[DFT (r2SCAN)] K3LuB24 in Amm2: reflectance at 450 nm = 24 %, reflectance at 550 nm = 20 %, reflectance at 633 nm = 15 %, reflectance at 650 nm = 13 %
[r²SCAN+rVV10] Bi2In2Sn3 in #58: reflectance at 450 nm = 82 %, reflectance at 550 nm = 83 %, reflectance at 633 nm = 83 %, reflectance at 650 nm = 84 %
[DFT (r2SCAN)] Al9La3Pd2 in #71: reflectance at 450 nm = 57 %, reflectance at 550 nm = 58 %, reflectance at 633 nm = 61 %, reflectance at 650 nm = 61 %
[DFT (r2SCAN)] AgSn3Zr5 in #193: reflectance at 450 nm = 44 %, reflectance at 550 nm = 49 %, reflectance at 633 nm = 52 %, reflectance at 650 nm = 52 %